Computed values

TASK gives a tantalum substitutional on scandium (Ta(Sc)) in GaNiPdSc (F4̄3m) (1 out of 8) a density of states within about 0.4 eV of the Fermi energy of 0.525 states/eV per atom.

vdW-DF-C09 gives rhombohedral Sb (R-3m) a density of states within about 0.4 eV of the Fermi energy of 0.193 states/eV per atom.

DFT-r2SCAN gives Cd substituting for Pt in L10 FePt (P4/mmm) (1 in 16) a density of states within about 0.4 eV of the Fermi energy of 0.585 states/eV per atom, a DOS spin polarization near EF of -56.65 % and a largest atomic spin magnetic moment of 3.302 μB.

DFT-PBEsol gives Cd substituting for Zr in β-ZrSi (Cmcm) (12.5% Cd) a density of states within about 0.4 eV of the Fermi energy of 0.398 states/eV per atom.

DFT-HSE06 predicts that a neutral Ti-on-Ir antisite in Ti3Ir2Ga3 (P-62m) (24-atom cell) has a density of states within about 0.4 eV of the Fermi energy of 0.475 states/eV per atom.

rVV10 gives InPdTi₆ (Pm3̄) a density of states within about 0.4 eV of the Fermi energy of 1.381 states/eV per atom.

DFT-PBEsol predicts that W2Pt6CuAg3 (I4mm) has a density of states within about 0.4 eV of the Fermi energy of 0.623 states/eV per atom and an energy of mixing ΔE_mix (reference states: WPt₃Cu₂ and WPt₃Ag₂, both in space group P4/mmm) of 14.79 meV atom⁻¹.

DFT-PBEsol gives a fluorine substitutional on oxygen (F(O)) (next to 2 Ta) in Ta₂Ba₃NaO₉ (P3̄m1) (1 out of 18) a density of states within about 0.4 eV of the Fermi energy of 0.479 states/eV per atom.

HISS predicts that AlY₂CaO (P4/mmm) has a density of states within about 0.4 eV of the Fermi energy of 0.370 states/eV per atom, a GH of 59.70 GPa, a Hill Young's modulus EH of 143.4 GPa, an elastic modulus C11 of 158.6 GPa, an elastic modulus C12 of 53.20 GPa and an elastic modulus C13 of 39.51 GPa.

DFT-HSE06 predicts that a neutral Sn-on-Te antisite (next to 1 Sn and 2 Zr) in ZrSnTe4 (Imma) (24-atom cell) has a density of states within about 0.4 eV of the Fermi energy of 0.278 states/eV per atom.

OFR2 gives ScPdGa4 (P21/m) a density of states within about 0.4 eV of the Fermi energy of 0.293 states/eV per atom.

DFT-r2SCAN gives a lutetium substitutional on yttrium (Lu(Y)) (6-fold site) in RuY₇I₁₂ (R3̄) (1 out of 14) a density of states within about 0.4 eV of the Fermi energy of 0.380 states/eV per atom, a DOS spin polarization near EF of -25.05 %, a total magnetization of the cell of 2.004 μB and a largest atomic spin magnetic moment of 0.084 μB.